Q: What does HSE06 on r2SCAN geometries give for an In atom (bonded to 5 O; 2.66 Å from the defect) at an O vacancy (charge +2; the missing O was bonded to 4 In; nearest metals In at 1.7 Å, In at 2.5 Å, In at 2.7 Å, In at 2.7 Å and Zn at 3.5 Å) in amorphous In-Zn mixed oxide with a molar In-to-Zn ratio of 1:1 (remark: such values missed their lab check, which had only other elements; a learned potential made the glass; the structure isn't a minimum in HSE06; the sign means little, as η is near 1)?
A: The C_Q(¹¹⁵In) is -219 MHz.

Q: What does r2SCAN meta-GGA give for a free-standing 0.47 nm diameter [2-1-10] nanowire of Cu2Al3 (space group P-3m1) (5 atoms per repeat, as Al3Cu2) (remark: this method missed its lab check on elements' work functions; magnetic here, unlike the bulk, perhaps spuriously)?
A: The work function is 4.04 eV.

Q: What does GGA-PBEsol give for the band of the Si-O stretch of OH bonded to Si (mixed with the motion of the slab's own bonds; 2 modes per cell) at the reacting site before the step O-HfCl3* + tBuOH → O-HfCl2(OtBu)* + HCl (earlier: HfCl4 binds at O-H and loses Cl as HCl) on alpha-cristobalite SiO2 (101) surface carrying 4.9 × 10¹⁴ single silanols/cm² (computational cell 1.6 nm² in area) (remark: not checked against measurements)?
A: The infrared band strength per cell for out-of-plane polarisation is 3.9 km/mol.

Q: What does HSE06 on r2SCAN+rVV10 geometries give for yttrium-doped, cation-deficient ZnO, hexagonal BN-like polymorph with planarity enforced, 4.17% dopant and 2.08% compensating vacancies on cation sites (fully relaxed, single Zn45Y2O48 SQS) (remark: not checked against measurements)?
A: The valence band top measured from that of the wurtzite phase, using anion alignment is -0.05 eV and the CBO with respect to the wurtzite phase (anion-aligned, positive if higher than in wurtzite) is 0.04 eV.

Task: estimate the HISS result for the fluorine–oxygen complex (F_i–O_i) in Si (silicon) (total magnetization (μB): 0 for q = +1, 1 for q = 0) (remark: one charge is never the lowest (negative U); this method missed its lab check).
Answer: (+1/0) thermodynamic transition level above the valence band edge 1.33 eV and (+1/0) thermodynamic transition level below the conduction band edge 0.09 eV

Task: estimate the r2SCAN meta-GGA result for an In atom (bonded to 6 O; to 5 O without the defect; 3.39 Å from the defect) at an O vacancy holding two H (charge 0; as two H on metals; the missing O was bonded to 4 In; nearest metals In at 2.2 Å, In at 2.2 Å, In at 2.2 Å, In at 2.4 Å and In at 3.7 Å) in amorphous In-Ga oxide (In:Ga = 3:1) (remark: not checked against measurements; a learned potential made the glass; with the core hole its sign may differ).
Answer: initial-state ΔBE(In 1s) vs. the In mean in the defect-free film 0.24 eV and In 1s BE shift (initial state only, same atom, defective minus pristine) 0.01 eV

Task: estimate the r2SCAN+rVV10 result for a bilayer of ZrSSe (S-Zr-Se from the bottom) on GaSe sliding from AbbA BaC to AbbA CbA stacking (site order bottom to top, uppercase = anion, coherently strained layers) (remark: not checked against measurements).
Answer: lattice parameter 3.742 angstrom, biaxial lattice strain on GaSe -0.22 %, in-plane strain of the ZrSSe layer (S-Zr-Se from the bottom), biaxial 0.25 %, size of the electrostatic potential jump across an isolated ZrSSe layer strained to this lattice 0.076 V, change in electrostatic potential difference across the slab (vacuum above minus vacuum below) 15.2 mV and out-of-plane 2D switchable polarisation (magnitude of ΔPz/2) 0.067 pC/m

Task: estimate the DD-PBE0 on HSE06 geometries result for the germanium–silicon complex (Ge_Zr–Si_Zr) in monoclinic zirconium oxide (space group #14) (charge +1, spin 1/2, about C1 symmetry, nucleus: Si with 4 O at 1.64 to 1.68 Å, part of the defect, 2.84 Å from the atom with the most spin).
Answer: Voronoi atomic spin population ρ -0.004 electrons

Task: estimate the RPBE result for a Ga dangling bond (backed by three N) near the interface of SiO2 on the polar faces of Al0.25Ga0.75N (0.6 Å into the Al0.25Ga0.75N from interface 1, the metal face, (0001), of Al0.25Ga0.75N against SiO2, total charge 0, reaction: among the atoms of Ga-H + HF, a step that breaks Ga-H and F-H and forms Al-F and H-H) (remark: one path at one site in one model; an end point may not be fully relaxed; the path dips below its start; not checked against measurements).
Answer: E(initial) w.r.t. isolated passivated site (q = 0) + gas-phase HF 0.06 eV

Q: What does GGA-PBEsol give for the band of the bend of OH bonded to two Al (the 2nd highest in wavenumber of 4 such; 2 modes per cell) at the reacting site after the step O-H* + Si(nPr)Cl3 → O-Si(nPr)Cl2* + HCl on hydroxylated α-Al2O3(0001) with a bridging OH density of 15.3 nm⁻² (computational cell 1.4 nm² in area) (remark: not checked against measurements; the product may have lower forms; less sure, as it couples to atoms that were held; rough, from few k-points)?
A: The per-cell infrared absorption intensity summed over x and y in the surface plane is 500 km/mol.

Task: estimate the r2SCAN ΔSCF on r2SCAN+rVV10 geometries result for a C atom (bonded to H and 2 C, and to 3 Ru of the surface) of intact adsorbed HfCp2Me2 on clean (0001) surface of ruthenium (adsorbed at a surface density of 0.99 × 10¹⁴ per cm²) (remark: not checked against measurements; partly dissociated, with a bond stretched by over 18%).
Answer: core-level C 1s binding-energy shift (relative to C bonded to H, 2 C and Hf in gaseous HfCp2Me2, after adding the adsorbate-free surface's work function) -0.21 eV, initial-state part of the C 1s shift (relative to C bonded to H, 2 C and Hf in gaseous HfCp2Me2, after adding the adsorbate-free surface's work function) 2.47 eV and final-state (screening) part of the C 1s shift (relative to C bonded to H, 2 C and Hf in gaseous HfCp2Me2, after adding the adsorbate-free surface's work function) -2.68 eV

Task: estimate the r2SCAN meta-GGA result for an O atom (bonded to 1 Ga and 3 Zn; to 1 Ga and 2 Zn without the defect; 2.46 Å from the defect) at interstitial H (charge -1; as H on metal; nearest metals Zn at 1.7 Å, Ga at 1.8 Å, Ga at 2.7 Å, Zn at 2.8 Å and Zn at 3.0 Å) in amorphous Ga-Zn mixed oxide with a molar Ga-to-Zn ratio of 1:2 (remark: not checked against measurements; a learned potential made the glass; usually not the lowest form at this charge; includes a lasting rearrangement of the glass; without the cell's charged background, about 0.2 eV higher per unit of positive charge; with the core hole its sign may differ).
Answer: initial-state ΔBE(O 1s) vs. the O mean in the defect-free film -0.17 eV and O 1s BE shift (initial state only, same atom, defective minus pristine) 0.04 eV

Task: estimate the DD-r2SCAN result for W on In's site next to interstitial F in InGaZnO4 (space group P2/m) (with its cations ordered, on the In site with 6 O neighbours at a mean 2.19 Å, net spin 0 μB at charge +2 and 1 μB at charge +1, in a metastable form at charge +1) (remark: such values missed their lab check).
Answer: reorganisation energy λ for q = +2, starting at the q = +1 equilibrium geometry 1.12 eV, Huang–Rhys factor S for relaxation in charge state +2 from the geometry of charge state +1 33, effective phonon energy ħΩ in charge state +2, along the +2/+1 configuration coordinate 30 meV, reorganisation energy λ for q = +1, starting at the q = +2 equilibrium geometry 1.17 eV, Huang–Rhys factor S for relaxation in charge state +1 from the geometry of charge state +2 36 and effective phonon energy ħΩ in charge state +1, along the +2/+1 configuration coordinate 28 meV

Q: What does PBE0-D3(BJ)/SMD//B3LYP-D4 give for the aqueous oxidation of the Si-P bond of SiH2(OH)-PH2 (a cluster model of phosphorus-doped silicon) by ClO⁻ (extra explicit H2O: 3, etchant: 1 mol/L, reaction type: multistep oxidation) (remark: this method missed its lab check)?
A: The free energy of the pre-reaction complex with respect to the isolated reactants at 25 °C is 11.3 kJ/mol, the ΔG_TS1 relative to the sum of the isolated reactants (Si–O bond making, T = 25 °C) is 37.0 kJ/mol, the ΔG(INT) vs. separated reactants (adduct, 25 °C) is 26.9 kJ/mol, the free-energy barrier height of TS2 vs. free reactants (P–O made, Si–P and O–Cl broken), 25 °C is 37.8 kJ/mol and the free energy of the product complex with respect to the isolated reactants at 25 °C is -368.6 kJ/mol.

Q: What does r2SCAN meta-GGA give for interstitial sulfur diffusion in Ni2Si (dinickel silicide) (space group #62) (transition state (highest barrier) for (001) in-plane diffusion, S surrounded by 4 Ni and 2 Si, host Si off its lattice positions)?
A: The d_min(S-Ni) is 2.01 angstrom, the d_min(S-Si) is 2.05 angstrom, the distance from S to the nearest ideal Si lattice site (vacant) is 1.09 angstrom and the sulfur hopping distance is 1.26 angstrom.

Task: estimate the transition-state theory on HSE06//r2SCAN+rVV10 with r2SCAN+rVV10's prefactor result for a single Os adatom on bare β-Si3N4(0001) (remark: the same calculation in r2SCAN+rVV10 missed its lab check on barriers; the surface is metastable, as it has a lower form).
Answer: site-to-site jump frequency per path along the easiest direction at 25 °C 1.8e-36 s⁻¹, site-to-site jump frequency per path along the easiest direction at 100 °C 9.9e-27 s⁻¹, site-to-site jump frequency per path along the easiest direction at 250 °C 1.2e-15 s⁻¹ and site-to-site jump frequency per path along the easiest direction at 400 °C 1.8e-09 s⁻¹

Task: estimate the ωB97M-V/SMD//B3LYP-D4 result for Ga–Sb bond cleavage in GaCl2(H2O)-SbH2 (a cluster model of GaSb) by OH⁻ in aqueous solution (3 more waters included explicitly, 1 mol dm⁻³ etchant, proceeds by hydrolysis) (remark: this method missed its lab check; includes the metal's uptake of water; the metal may hold too few waters).
Answer: electronic energy of the pre-reaction complex with respect to the separated reactants -134.6 kJ/mol, ΔE_TS1 for Ga–O bond formation and Ga–Sb bond cleavage vs. separated reactants -35.5 kJ/mol, electronic energy of the intermediate relative to the separated reactants (with the bond broken and no new group other than water on the metal) -51.5 kJ/mol and electronic energy of the second transition state (hydrogen transfer) with respect to the isolated reactants -35.0 kJ/mol

Q: What does HISS give for H interstitial close to the Ge(110)/GeO2 interface (4.8 Å into the amorphous GeO2 from interface 2, bonded to 1 O at charge +1, bonded to 1 O at charge -1, Fermi level at the VBM of Ge, against H2 molecules) (remark: one site in one model; the H stays a proton, with its electrons on the stack's own atoms; its depth differs with its charge; not checked against measurements)?
A: The formation energy, charge state -1 is 2.02 eV.

Task: estimate the detailed balance with unit sticking on optB88-vdW//rev-vdW-DF2 result for AlHF2* on Pt(111) (remark: the same calculation in rev-vdW-DF2 missed its lab check on binding energies).
Answer: log10(k_des/s⁻¹) at 200 °C 6.0, log10(k_des/s⁻¹) at 300 °C 7.7 and log10(k_des/s⁻¹) at 400 °C 8.8

Task: estimate the r2SCAN molecular dynamics result for the recoil ejection of NH4 from the surface of aminated monoclinic HfO2(001), with 3.8 bridging NH2 and 3.8 bridging OH per nm², then modified (added HCl: 5.7 per nm²) (kick along the outward normal to the group NH4 as a whole, which has no covalent bonds to the surface and whose N lies 0.54 Å below the highest atom, 1.06 nm² cell at 0 K, one trajectory after a recoil of 1.122 eV, the departing fragment being the kicked atoms with any ligands that hung on them, less any that have broken away) (remark: may be off, as the trajectory didn't conserve energy well).
Answer: drag-back force on the escaping fragment at 14.8 fs 0.42 eV/Å, drag-back force on the escaping fragment at 31.3 fs 0.48 eV/Å, drag-back force on the escaping fragment at 50.8 fs 0.52 eV/Å, drag-back force on the escaping fragment at 74.8 fs 0.37 eV/Å, drag-back force on the escaping fragment at 104.8 fs 0.18 eV/Å and drag-back force on the escaping fragment at 136.3 fs 0.55 eV/Å

Q: What does LAK on r2SCAN geometries give for an O atom (neighbours Ga at 1.84 Å (which has 4 O), Ga at 2.06 Å (5 O), In at 2.38 Å (6 O), In at 2.45 Å (6 O); 2.3 Å from the defect) at an O vacancy with one H 5.5 Å away (charge +1; as H on metal; the missing O was bonded to 1 In and 2 Ga; the metals nearest to the vacant site are Ga at 1.8 Å, Ga at 2.1 Å, In at 2.3 Å, Ga at 2.8 Å and Ga at 3.3 Å) in amorphous 2:3:1 indium-gallium-zinc oxide (remark: such values missed their lab check; a learned potential made the glass)?
A: The ¹⁷O quadrupole coupling C_Q (eQV_zz/h) is -3.42 MHz and the EFG tensor asymmetry is 0.32.

Q: What does ωB97M-V/SMD//B3LYP-D4 give for Ge–O bond cleavage in Ge(OH)3-OGe(OH)3 (a cluster model of GeO2) by HF2⁻ in aqueous solution (plus 4 explicit H2O, etchant conc. 1 M, proceeding associatively) (remark: this method missed its lab check; in ωB97M-V/SMD it lies below a neighboring minimum, so is no barrier from that side)?
A: The TS2 free energy referenced to the free reactants (H-transfer step, T = 25 °C) is 5.7 kJ/mol.

Q: What does r2SCAN meta-GGA give for bulk BAs (F-43m) in which 1.56% of the boron sites are occupied by beryllium (impurity density 5.7×10²⁰ cm⁻³) (without spin-orbit coupling, periodic arrangement of neutral dopant atoms, undoped bulk r2SCAN cell dimensions) (remark: not checked against measurements)?
A: The Fermi energy below the valence band edge for jellium doping of the pure host to the same hole density is 0.252 eV.

Task: estimate the r2SCAN+rVV10//rev-vdW-DF2 result for the reaction HfH(NH2)CpCl2* → Hf(NH2)CpCl2* + H* on Hf/N-terminated HfN(100) (remark: this method puts whole depositions too far uphill).
Answer: ΔE_rxn (species adsorbed separately) 0.20 eV